Crystal	System	Functional	Remark	Closest approach between any oxygen atom and any silicon atom in the cell [Å]	Closest approach between any two silicon atoms in the cell [Å]
Si2N2O (disilicon dinitride oxide)	PKA on the O sublattice, sinoite structure with c < b < a, coordination 2 Si, 200-atom supercell at 0 K, recoil ≈3° away from [001], 79° from the nearest bond vector, path missing the O atom 4.8 Å ahead by 0.2 Å, one trajectory with a 17.2 eV recoil	r2SCAN molecular dynamics	may be off, as a trajectory didn't conserve energy well	1.50	2.29